| Compound | Symmetry | Theory | Remark | Result | measured |
|---|---|---|---|---|---|
| La₃MnN₄H | I4/mcm | r2SCAN | - | magnetic moment 0.0 μB per atom | - |
| Si₂SeS₃ | P2₁ | r2SCANh | - | theoretical least direct gap 3.79 eV; density 2.77 g/cm³; energy above competing phases 55 meV/atom | - |
| LiRuF₆ | R-3 | HSE06 | - | theoretical least direct gap 3.68 eV | - |
| perovskite potassium nickel trifluoride | - | r2SCAN+U | - | density 3.97 g/cm³; energy above competing phases -30 meV/atom | density = 3.978 g/cm³ (perovskite, 298 K, X-ray density, X-ray powder diffraction) |
| HfGeTe₄ | Cmc2₁ | r2SCAN+rVV10 | - | bulk modulus 29 GPa | - |
| LaNi2Ge2 | I4/mmm | r2SCAN+rVV10 | metallic, and in good metals electrons carry most of the heat | Debye mean of the sound speeds 2.58 km/s; highest sound speed in any direction 5.24 km/s; lowest sound speed in any direction 2.02 km/s; acoustic impedance of a polycrystal 36.9 MRayl; least lattice thermal conductivity at 300 K by Cahill's model 0.72 W/(m K) | - |
| KMg2InS4 | I-42m | r2SCAN | - | theoretical band gap 2.9 eV | - |
| SiBPO₆ | P2₁2₁2₁ | an optimally tuned hybrid | - | theoretical band gap 10.6 eV | - |